First-principles data

We ran PBE on orthorhombic CoAgSi2 in Pmc21 (remark: doubtful: it includes the strain energy of another functional's geometry) and found that its formation energy is -0.08 eV per atom.

When fcc La in Fm-3m is calculated with MACE-MPA-0 (machine-learned potential), the G_VRH is 16.61 GPa, the isotropic Young's modulus in the Voigt–Reuss–Hill (VRH) scheme is 40.20 GPa, the C11 is 36.63 GPa, the C12 is 16.38 GPa, the C44 is 23.14 GPa and the Poisson's ratio (Hill) is 0.210. Experiment gives it a C11 of 34.5 GPa (fcc, single crystal, 298 K, metastable fcc phase), a C12 of 20.4 GPa (fcc, single crystal, 298 K, metastable fcc phase), a C44 of 18 GPa (fcc) and a Poisson's ratio of 0.28 (fcc, polycrystal, derived from measured elastic moduli). Experiment gives La (P63/mmc) a Young's modulus of 37.9 GPa. Experiment gives La (dhcp, P63/mmc) a shear modulus of 14.9 GPa.

When a two-dimensional (2D) nanosheet of monoclinic SnPtS2Se2 in P2/m (1L nanosheet) is calculated with PET-MAD-S 1.6+D3(BJ) (machine-learned potential), the cleavage energy E_cl is 0.39 J m-2.

We ran EAM (force field) on monoclinic WMo6 in C2/m (remark: without LO-TO splitting) and found that its highest optical phonon frequency at Γ is 272 cm-1.

We ran r²SCAN on tetragonal dimanganese arsenide (remark: doubtful: it includes the strain energy of another functional's geometry) and found that its formation energy is -0.27 eV per atom.

We ran PET-OMat-S (machine-learned potential) on orthorhombic PtNiGeSi in Pmn21 and found that its G_VRH is 51.47 GPa and its isotropic Young's modulus in the Voigt–Reuss–Hill (VRH) scheme is 138.2 GPa.

We ran PBEsol on a (11-20) slab of rhombohedral HfTiSi2 in R-3m (5.7 Å slab) and found that its electronic density of states near the Fermi level (within about 0.2 eV) is 0.823 states/eV per atom.

When the (100) surface of TiZr in Pmmn (10.7 Å film) is calculated with PBE, the electronic density of states near the Fermi level (within about 0.2 eV) is 1.264 states/eV per atom.

We ran LDA on the (100) surface of TaNbAsP in Imm2 (10.1 Å film) and found that its E_vac − E_F is 4.93 eV.

When I at the Se position (site 1 of 3) in trigonal In4Se3S in P3m1 (sublattice concentration 1/12) is calculated with LDA, the calculated largest eigenvalue gap in the neighborhood of the Fermi level is 0.216 eV and the calculated gap between the highest occupied and lowest unoccupied levels is 0.000 eV.

When trigonal CuGaS2 (copper gallium sulfide) in P3m1 is calculated with MACE-MPA-0 (machine-learned potential), the G_VRH is 25.00 GPa, the isotropic Young's modulus in the Voigt–Reuss–Hill (VRH) scheme is 66.70 GPa, the C11 is 106.2 GPa, the C12 is 56.60 GPa, the C13 is 38.76 GPa and the C33 is 123.2 GPa.

When the neutral Li vacancy in hexagonal LiRh in P-6m2 (Li-rich environment, 36 atoms per supercell) is calculated with PET-MAD-S 1.6 (machine-learned potential), the defect formation energy is 1.53 eV.

We ran rev-vdW-DF2 on hexagonal MoSeTe in P-6m2 and found that its a-axis lattice constant is 3.417 angstrom and its c-axis length is 27.12 angstrom.

We ran r²SCAN on a (11-20) slab of rhombohedral In2S3 (indium sulfide) in R-3 (6.5 Å slab) (remark: doubtful: it includes the strain energy of another functional's geometry) and found that its surface formation energy is 0.35 J m-2.

When Si substituting for Ga (site 2 of 3) in Ga3AlO6 in R3 (1 in 12) is calculated with PBEsol, the a-axis lattice constant is 4.947 angstrom, the c-axis length is 13.39 angstrom, the ⟨d⟩ from the doped site to its 6 NNs is 1.831 angstrom and the relative change in volume per atom is 0.356 %.

We ran optB88-vdW on a two-dimensional (2D) nanosheet of monoclinic SbBr3 (antimony tribromide) in C2/m (1L nanosheet) and found that its EA is 4.35 eV.

When the (010) surface of PdNiGe2 in P21/m (3.5 Å film) is calculated with PBEsol, the E_vac − E_F is 4.87 eV.

When Cl at the O position (site 2 of 2) in tetragonal SrCaTi2O6 in I-42m (8.33% Cl substitution) is calculated with PBEsol (remark: doubtful: the moment doesn't fit the electron count, so bands are partly filled on this k-mesh), the total spin moment per cell is 0.664 Bohr magnetons and the largest single-site spin moment (m_max) is 0.169 Bohr magnetons.

We ran HSE06 on the (100) surface of IrSbS in Pmn21 (3.8 Å film) and found that its calculated smallest direct gap is 0.972 eV.

We ran PBEsol+D3 on a neutral Ga-on-P antisite (next to 4 Al) in GaAl4P5 in Imm2 (30-atom cell) (remark: doubtful: the moment doesn't fit the electron count, so bands are partly filled on this k-mesh) and found that its calculated largest eigenvalue gap in the neighborhood of the Fermi level is 0.352 eV and its calculated gap between the highest occupied and lowest unoccupied levels is 0.000 eV.

When monoclinic Fe2CoNi in Cm is calculated with SevenNet-0 (machine-learned potential), the atomic volume is 11.0 Å^3/atom.

We ran LDA on a (11-20) slab of WC-type molybdenum phosphide (6.4 Å slab) and found that its surface formation energy is 2.77 J m-2.

When Ga at the Si position in monoclinic Mg2GeSiN4 in P21 (sublattice concentration 1/4) is calculated with PET-OMat-S (machine-learned potential), the substitution energy is 3.41 eV.

When As at the Se position (next to 3 Ge) in a sheet of GeSb2Se4 (sublattice concentration 1/16) is calculated with r²SCAN (remark: doubtful: the moment doesn't fit the electron count, so bands are partly filled on this k-mesh), the total spin moment per cell is 0.778 Bohr magnetons and the largest single-site spin moment (m_max) is 0.119 Bohr magnetons.